First-principles data

low-density amorphous InGaZnO4 (5.53 g/cm³), Zn atom (bonded to 2 O; to 3 O without the defect; 1.39 Å from the defect) at an O vacancy holding one H (charge -1; as H on metal; the missing O was bonded to 3 In and 1 Ga; nearest metals Zn at 1.4 Å, In at 1.8 Å, In at 2.3 Å, Ga at 3.0 Å and Ga at 3.5 Å) by r2SCAN meta-GGA (remark: such values missed their lab check; a learned potential made the glass; metals trap two of the electrons, and in HSE06 such forms are almost never as stable as charge +1; includes a lasting rearrangement of the glass) -> ⁶⁷Zn quadrupole coupling constant (C_Q) 30.3 MHz, η_Q 0.50
α-cristobalite SiO2(101) surface with 4.9 single silanol groups per nm², surface O atom (bonded to Si, and to Hf of the adsorbate; 0.4 Å below the adsorbate-free surface's top heavy atom) beside the adsorbed product of the step O-Hf(C5H5)(NMe2)2* + H2O → O-Hf(C5H5)(NMe2)(OH)* + HNMe2 (earlier: HfCp(NMe2)3 binds at O-H and loses NMe2 as HNMe2), coverage 0.61 per nm² by r2SCAN on r2SCAN+rVV10 geometries (remark: the product may have lower forms) -> net Bader charge of the oxygen atom in the ground state -1.48 e, QTAIM charge of O in the presence of the core hole, including the hole's charge -0.85 e
bare W(110), reaction HfCp(NMe2)3 → C11H22HfN3* + H* (by C-H scission; HfCp(NMe2)3 = (cyclopentadienyl)tris(dimethylamido)hafnium) at a full inhibitor layer of butanal (bound by butanal → C4H7O* + ½ H2; 4.0 per nm²), 1.48 nm² cell by r2SCAN+rVV10 -> reacting C-H distance at the transition state 1.63 Å, reacting H-W distance at the transition state 2.00 Å, reacting C-W distance at the transition state 3.16 Å
gas-phase dissociative ionization e⁻ + Zn(CH2SiMe3)Cl → ZnCl + CH2SiMe3⁺ (rearranged) + 2 e⁻ by PBE0-D3(BJ)//ωB97X-D3(BJ) (remark: not checked against measurements) -> thermodynamic threshold energy at 0 K 9.53 eV
dissociation of adsorbed CNH into adsorbed CN and H on Ru(10-11) by r2SCAN+rVV10//rev-vdW-DF2 (remark: the same calculation in rev-vdW-DF2 missed its lab check) -> activation energy (E_a) relative to the adsorbed reactant state 0.75 eV
(110)-oriented SrTiO3/LaAlO3 perovskite superlattice, 3 and 1 cation planes in turn, stress-free, space group Pmma by DFT (PBEsol) (remark: not checked against measurements; its symmetry isn't settled) -> lowest zone-center optical phonon frequency of the 40-atom cell without LO-TO splitting 27 cm⁻¹, Gamma-point frequency of the top optical branch (40-atom cell, nonanalytic term omitted) 818 cm⁻¹
gaseous Mn(allyl)⁺, cation of: (allyl)manganese by ωB97M-V//ωB97X-D3(BJ) -> ground state multiplicity M 6
amorphous Si3N4 with surface densities of 4.3 NH2 and 4.3 NH per nm², reaction N-[C6H12BO2]* + MoCl5 → N-MoCl4* + [C6H12BO2]Cl at a full inhibitor layer of pinacolborane (bound by HBpin + H* → BC6H12O2* + H2; 1.7 per nm²), 1.16 nm² cell, gas at 10 Pa by transition-state theory on optB88-vdW//r2SCAN+rVV10 (remark: not checked against measurements; its edge-sharing tetrahedra may be unusually reactive; one patch of a glass that a learned potential made; the slab has a lower form; with estimated vibrations) -> log10 of the forward rate constant from the adsorbed state (s⁻¹) at 400 °C -4.0
amorphous HfO2 surface with an OH density of 6.7 nm⁻², reaction O-H* + ZrCp(NMe2)3 → O-Zr(C5H5)(NMe2)2* + HNMe2 (first ligand exchange), 1.19 nm² cell by RPBE//r2SCAN+rVV10 (remark: not checked against measurements; one patch of a glass that a learned potential made) -> energy of adsorption before reaction, with negative values for bound states 0.75 eV, reaction energy from separated reactants to separated products, best site found -0.06 eV
SiH3(NMe2) adsorbed on bare rutile TiO2(110), coverage 0.87 per nm², intact by r2SCAN+rVV10 (remark: at best metastable, as a reacted form is lower in r2SCAN+rVV10) -> min. d(N–Ti), adsorbate N to surface Ti 2.43 Å, largest Δr(Si–N) upon adsorption 0.071 Å, largest Δr(C–N) upon adsorption 0.039 Å, largest Δr(Si–H) upon adsorption -0.019 Å
orthorhombic Ta3N5, chromium on the tantalum site, on the 8f site with 6 N neighbours at a mean 2.09 Å by r2SCAN with HSE06 band edges (remark: this method missed its lab check) -> maximum stable charge state, q_max 1 e, q_min (lowest stable charge state) -2 e
amorphous In-Ga-Zn-O (In:Ga:Zn = 1:2:1), O atom (bonded to 1 In and 2 Ga; 2.84 Å from the defect) at an O vacancy holding one H (charge -1; as H on metal; the missing O was bonded to 1 In, 1 Ga and 1 Zn; nearest metals In at 2.0 Å, Zn at 2.1 Å, Ga at 2.6 Å, Ga at 3.2 Å and Zn at 3.5 Å) by LAK on r2SCAN geometries (remark: such values missed their lab check; a learned potential made the glass; metals trap two of the electrons, and in HSE06 such forms are almost never as stable as charge +1; includes a lasting rearrangement of the glass) -> C_Q(¹⁷O) 4.41 MHz
C15 HfW2 (space group Fd-3m, #227), r2SCAN structure by r2SCAN+SOC + Boltzmann transport with a constant mean free path (remark: the same calculation in r2SCAN missed its lab check; the mean Hall coefficient's sign depends on the scattering that is assumed) -> ordinary low-field Hall coefficient R_H at 295 K (negative for electrons) -1.57 ×10⁻¹⁰ m³/C
orthorhombic Ni3Sn2 (space group Pnma, #62), r2SCAN structure, axes b < a < c by HSE06 + Boltzmann transport with a constant mean free path (remark: the same calculation in r2SCAN missed its lab check) -> effective carrier density derived from the magnitude of the averaged Hall coefficient at 295 K 3.62 ×10²² cm⁻³, 295 K Hall mobility per nm of MFP 1.23 cm² V⁻¹ s⁻¹
gaseous Ir(CH3O)Cl2 by PW6B95-D3(BJ)//ωB97X-D3(BJ) (remark: a ground state's spin is unsure; strong spin-orbit coupling is left out) -> ΔE(singlet → triplet) 11.3 kJ mol⁻¹
oxygen vacancy (V_O) in the vicinity of the SiO2/GaN(1-100) interface, 4.3 Å into the amorphous SiO2 from interface 2, at a site bonded to 2 Si by HSE06 hybrid DFT (remark: one site in one model) -> net magnetic moment (spin only) in charge state +1 1 Bohr magnetons, d(Si–Si), shortest across the vacancy in the +1 charge state 4.22 Å, largest local magnetic moment by Hirshfeld analysis, on Si, charge state +1 0.66 Bohr magnetons